Calculated properties

| Crystal | Symmetry | Case | Method | Remark | Result |
|---|---|---|---|---|---|
| HCN adsorbed on Si-terminated NiSi2(111) | - | - | optB88-vdW//rev-vdW-DF2 | the same calculation in rev-vdW-DF2 missed its lab check on binding energies | harmonic ΔG_ads at 200 °C, 10 Pa 0.37 eV; harmonic ΔG_ads at 300 °C, 10 Pa 0.63 eV; harmonic ΔG_ads at 400 °C, 10 Pa 0.88 eV |
| atomic O on Cp-precovered Ru(0001) (1.3 Cp/nm²) | - | 1.59 nm² surface supercell | rev-vdW-DF2 | this method missed its lab check on clean surfaces; the clean surface's cell may differ in width | ΔE_ads relative to the clean surface (positive = weaker adsorption) 0.02 eV |
| amorphous gallium zinc oxide with an atomic Ga:Zn ratio of 2:1 | - | Zn atom (neighbours O at 1.89, 1.95, 1.97 and 2.01 Å; nearest metal Zn at 3.01 Å; 4.72 Å from the defect) at an O vacancy holding one H (charge 0; as H on metal; the missing O was bonded to 3 Ga; nearest metals Ga at 1.7 Å, Ga at 1.9 Å, Ga at 2.2 Å, Zn at 3.1 Å and Ga at 3.1 Å) | HSE06 on r²SCAN geometries | not checked against measurements; a learned potential made the glass; the isotropic part lacks core polarization; this form is never the stable one in HSE06 | contact hyperfine coupling to the Zn-67 nucleus 11.3 MHz; smallest-magnitude ⁶⁷Zn A-tensor principal component 10.4 MHz; ⁶⁷Zn hyperfine principal value (intermediate in magnitude) 10.5 MHz; principal ⁶⁷Zn hyperfine coupling constant of largest magnitude 13.1 MHz |
| AgHf | P4/nmm, no. 129 | after r2SCAN structural relaxation | r2SCAN | - | specific Sharvin conductance, (001) plane 0.425 ×10¹⁵ S/m²; specific Sharvin conductance, (100) plane 0.596 ×10¹⁵ S/m²; specific Sharvin conductance, (110) plane 0.569 ×10¹⁵ S/m²; specific Sharvin conductance, (101) plane 0.572 ×10¹⁵ S/m²; specific Sharvin conductance, (111) plane 0.562 ×10¹⁵ S/m² |
| 3C-Ag | - | - | r2SCAN | not checked against measurements | specific Sharvin conductance, (001) plane 0.856 ×10¹⁵ S/m²; specific Sharvin conductance, (110) plane 0.907 ×10¹⁵ S/m²; specific Sharvin conductance, (111) plane 0.865 ×10¹⁵ S/m²; orientation-averaged ballistic conductance per unit area 0.881 ×10¹⁵ S/m² |
| adsorbate-free Ir (111) facet | - | C atom (in C6H14NSi; bonded to 3 H and C; one of 4 alike) of reacted SiH3(NiPr2) (split into C6H14NSi (on Ir) and 3 × H (on Ir)), 0.98 nm⁻² coverage | r²SCAN ΔSCF on r²SCAN+rVV10 geometries | not checked against measurements; other products may be lower; the hole is probably overscreened in this small cell; a charge-transfer final state, so the main line may lie higher | C 1s core-level shift relative to C bonded to 3 H and one C in gas-phase SiH₃(NiPr₂) after adding the work function of the adsorbate-free surface -0.06 eV; C 1s final-state shift vs. C bonded to 3 H and one C in gas-phase SiH₃(NiPr₂) after addition of the adsorbate-free substrate's work function -1.35 eV |
| the gas-phase reaction GeMe3(NEtMe) → GeMe2(NEtMe) + Me | - | - | ωB97M(2)//PBE0-D3(BJ) | - | BDE_298 328.2 kJ mol⁻¹ |
| the gas-phase reaction Ge(SiH3)Cl3 → GeCl3 + SiH3 | - | - | r²SCAN-D4//PBE0-D3(BJ) | - | BDE_298 271.2 kJ mol⁻¹ |
| 2H-MoS2 | P63/mmc | interstitial H next to interstitial H, 2H polytype, at the measured lattice, charge 0, Ci symmetry, local vibrational mode: the 2nd highest of 4, mainly a rattling of the whole H2 molecule | HSE06 | - | wave number within the harmonic approximation 710 1/cm |
| gaseous CuCp | - | name: (cyclopentadienyl)copper | binary-encounter-Bethe (BEB) theory on Hartree-Fock orbitals with an ωB97M-V threshold | not checked against measurements; Hartree-Fock's electronic state may differ from DFT's | maximum total electron-impact ionization cross section 13.4 Å²; electron energy at the ionization cross section maximum 86 eV |
| Mo(110)-(2×1) with 0.5 ML of O in threefold hollow sites | - | C atom (in C2H5S; bonded to 2 H, C and S) of reacted EtSH (split into C2H5S (on Mo) and H (on Mo)), 0.89 nm⁻² coverage | r²SCAN ΔSCF on r²SCAN+rVV10 geometries | not checked against measurements; other products may be lower | core-level C 1s binding-energy shift (relative to C bonded to 2 H, C and S in gaseous EtSH, after adding the adsorbate-free surface's work function) -1.81 eV; initial-state part of the C 1s shift (relative to C bonded to 2 H, C and S in gaseous EtSH, after adding the adsorbate-free surface's work function) 1.10 eV; final-state (screening) part of the C 1s shift (relative to C bonded to 2 H, C and S in gaseous EtSH, after adding the adsorbate-free surface's work function) -2.91 eV |
| defect pyrochlore NaNbO₃ | - | under stress-free conditions | LDA | not checked against measurements; the defect-pyrochlore cell is probably only metastable; the defect-pyrochlore cell's phonons weren't tested | ΔE vs. perovskite 641.9 meV per formula unit |
| H interstitial in amorphous In-Ga-Zn-O (In:Ga:Zn = 1:3:6) | - | N = 154 atoms, sample 2 | HSE06 + transition-state theory with r²SCAN prefactors | a learned potential made the glass; the activation energy is too high, to judge by measurements | common logarithm of the defect's effective diffusion coefficient in cm² s⁻¹, 100 °C, EF = EC, trapping at charge -1 included -18.1; common logarithm of the defect's effective diffusion coefficient in cm² s⁻¹, 200 °C, EF = EC, trapping at charge -1 included -14.4; common logarithm of the defect's effective diffusion coefficient in cm² s⁻¹, 300 °C, EF = EC, trapping at charge -1 included -12.0; common logarithm of the defect's effective diffusion coefficient in cm² s⁻¹, 400 °C, EF = EC, trapping at charge -1 included -10.3 |
| amorphous HfO2 with 6.7 OH per nm² | - | ZrCl4 adsorbed, 1.19 nm² cell | transition-state theory on HSE06-D3(BJ)//r²SCAN+rVV10 | not checked against measurements; includes a surface proton's move; one patch of a glass that a learned potential made | Arrhenius activation energy of molecular desorption at 250 °C 2.81 eV; log10 k_des (k_des in s⁻¹) for desorption of the intact molecule at 150 °C -14.5; log10 k_des (k_des in s⁻¹) for desorption of the intact molecule at 250 °C -8.1; log10 k_des (k_des in s⁻¹) for desorption of the intact molecule at 350 °C -3.8; log10 k_des (k_des in s⁻¹) for desorption of the intact molecule at 450 °C -0.7 |
| Ru₂Si | Pnma, no. 62 | freestanding nanowire (growth direction [010], diameter 0.45 nm), wire stoichiometry Ru₃Si₂, 5 atoms in the 1D unit cell | r2SCAN | - | fraction of bulk bonds broken in the ideal cut (bond cutoff 2.94 Å) 56 %; share of atoms with fewer nearest neighbours than in the bulk (ideal cut) 100 % |
| the gas-phase dissociative electron attachment e⁻ + MoF3(NH2) → MoF2(NH2) + F⁻ | - | - | ωB97M-V//ωB97X-D3(BJ) | not checked against measurements | thermodynamic threshold energy at 0 K 1.24 eV |